AlZnMg<sub>2</sub> (space group Amm2, No. 38)
functional: LDA
formation energy: 0.0 eV per atom

SrIrNi (space group Imma)
functional: r²SCAN
formation energy: -0.2 eV per atom

TiFe6Ge4Si2 (space group P6/mmm)
functional: HSE
remark: doubtful: this method may have relaxed the cell to another structure than the given one
formation energy: -0.1 eV per atom

FeMn (space group P6mm, No. 183)
functional: rev-vdW-DF2
remark: doubtful: it includes the strain energy of another functional's geometry
formation energy: 0.5 eV per atom

TiNbAlC (space group P-6m2)
functional: r²SCAN
formation energy: -0.7 eV per atom

Ni<sub>3</sub>FeCr<sub>2</sub> (space group P4/mmm, No. 123)
functional: r²SCAN
remark: doubtful: it includes the strain energy of another functional's geometry
formation energy: 0.1 eV per atom

HfReIr2Co2Al2 (space group P-4m2)
functional: GGA-PBEsol
formation energy: -0.5 eV per atom

Ta2Sn (space group P63/mmc)
functional: SevenNet-0 (machine-learned potential)
formation energy: 0.0 eV per atom

AlPt<sub>2</sub>Mg (space group P4/mmm, No. 123)
functional: LAK
formation energy: -1.0 eV per atom

HgCd<sub>2</sub>Mg<sub>3</sub>Te<sub>6</sub> (space group Cm, No. 8)
functional: LDA
remark: doubtful: it includes the strain energy of another functional's geometry
formation energy: -0.5 eV per atom

Zn<sub>4</sub>Ag<sub>5</sub>Ta (space group P4/mmm, No. 123)
functional: HSE
formation energy: 0.0 eV per atom

Lu6TeSSe (space group Cm, no. 8)
functional: GGA-PBEsol
formation energy: -1.0 eV per atom